Simulation summary

DFT (r2SCAN) predicts that LaMgPdAg in R3m has a worst-axis resistivity scaling figure of merit ρ0 × λ of 28.8 ×10⁻¹⁶ Ω m².

DFT (r2SCAN) predicts that tetragonal AsSeU in P4/nmm has a worst-axis resistivity scaling figure of merit ρ0 × λ of 405 ×10⁻¹⁶ Ω m² and a spin polarisation of the current of -83 %.

DFT (r2SCAN) gives orthorhombic In₄Ni₂Y₅ in Pbam a worst-axis resistivity scaling figure of merit ρ0 × λ of 55.0 ×10⁻¹⁶ Ω m².

r2SCAN+rVV10 predicts that orthorhombic MnSe₂ in Cmce has a worst-axis resistivity scaling figure of merit ρ0 × λ of 54.1 ×10⁻¹⁶ Ω m² and a spin polarisation of the current of 90 %.

DFT (r2SCAN) predicts that orthorhombic AgLaPt in Cmcm has a worst-axis resistivity scaling figure of merit ρ0 × λ of 24.1 ×10⁻¹⁶ Ω m².

DFT (r2SCAN) gives tetragonal LaPd₆Zn in P4/mmm a worst-axis resistivity scaling figure of merit ρ0 × λ of 16.7 ×10⁻¹⁶ Ω m².

DFT (r2SCAN) predicts that monoclinic SSc₆Se₅ in C2/m has a worst-axis resistivity scaling figure of merit ρ0 × λ of 202 ×10⁻¹⁶ Ω m².

DFT (r2SCAN) gives monoclinic Hf₂N₃Ti₂ in C2/m a worst-axis resistivity scaling figure of merit ρ0 × λ of 19.1 ×10⁻¹⁶ Ω m².

DFT (r2SCAN) gives monoclinic AlIrY₂ in P2₁/m a worst-axis resistivity scaling figure of merit ρ0 × λ of 28.8 ×10⁻¹⁶ Ω m².

DFT (r2SCAN) predicts that monoclinic La₆NRh₂ in P2₁/c has a worst-axis resistivity scaling figure of merit ρ0 × λ of 46.1 ×10⁻¹⁶ Ω m² and a spin polarisation of the current of -4 %.

DFT (r2SCAN) gives rhombohedral GaNiSrZn in R3m a worst-axis resistivity scaling figure of merit ρ0 × λ of 36.7 ×10⁻¹⁶ Ω m².

DFT (r2SCAN) gives hexagonal AgAs₂NiSr₂ in P-6m2 a worst-axis resistivity scaling figure of merit ρ0 × λ of 220 ×10⁻¹⁶ Ω m² and a spin polarisation of the current of -5 %.